Calculated properties

Compound  Symmetry  Method  Density of states N(E) averaged over approximately E$_F$ ± 0.4 eV [states/eV per atom]  Γ-point frequency of the computational cell's topmost phonon branch [cm⁻¹]
TaHf$_7$  #229  HISS  1.421  129.9